First-principles data

compound	space group	case	theory	remark	result
Na2TiO3	-	(001)-oriented slab, about 8 Å thick, with K for the outermost Na	MGGAC	-	E_vac − E_CBM 0.36 eV
MgCrPd6	P4/mmm	neutral H_i, 32-atom cell, from the pure elements	HSE06	doubtful: it includes the strain energy of another functional's geometry	formation enthalpy -0.49 eV
1T-PtSe2	P-3m1	Be substituting for Pt, 1 in 9	r2SCAN+D3(BJ)	-	ΔE_sub 0.76 eV
(101) Sr5AgZn4 surface	P4/mmm	14.9 Å film	HISS	-	workfunction 3.01 eV
(110) PdAu8 surface	I4/mmm	6.1 Å film	HSE06	doubtful	DOS near E_F (about ±0.2 eV) 0.272 states/eV per atom
(10-10) TiNi2 surface	P6_3/mmc	12.2 Å film	r2SCAN+rVV10	-	DOS near E_F (about ±0.2 eV) 1.254 states/eV per atom
Co8PdS8	I4/mmm	Sn_Co, 1 in 16	r2SCAN	-	lattice parameter along the a axis 7.064 Å; unit-cell parameter c 10.14 Å; average distance from the impurity site to the 4 nearest atoms 2.568 Å; ΔV/V (per-atom volumes) 4.175 %
Co4PdSe8	I-4m2	-	OFR2	-	DOS near E_F (about ±0.4 eV) 0.571 states/eV per atom
La2CuIn7	P4mm	neutral In vacancy (site 3 of 5), 30-atom cell, from the pure elements	optB88-vdW	doubtful: it includes the strain energy of another functional's geometry	formation enthalpy -0.80 eV
Sr3GeSe4	Pmn2_1	neutral V_Sr (site 1 of 2), 32-atom cell	HSE06	-	mean radial displacement of the defect's first coordination shell (positive outward) 0.290 Å; largest displacement of a host atom 0.854 Å
NiC2N2Se2	C2/m	-	LDA	-	mean atomic volume 16.1 Å3/atom
Mo4S5Se2Te	-	Cl_Se (site 2 of 2) in a sheet, 1 in 8	HSE06	-	calculated widest band gap in the vicinity of the Fermi level 1.123 eV; calculated HOMO-LUMO gap 1.123 eV; total magnetic moment per cell 1 μB; maximum local spin moment 0.713 μB
stannite Cu2HgSnTe4	-	Br_Te, 1 in 16	LDA	doubtful: it includes the strain energy of another functional's geometry	ΔE_sub -0.27 eV
(110) ScHfCoZn surface	P4mm	6.7 Å film	PBEsol	-	surface energy per unit area 1.69 J/m^2
CdGePAs	I2_12_12_1	-	PBEsol	-	compression modulus 67 GPa
(100) Ti5Si surface	Cmmm	9.8 Å film	PBEsol	-	workfunction 4.07 eV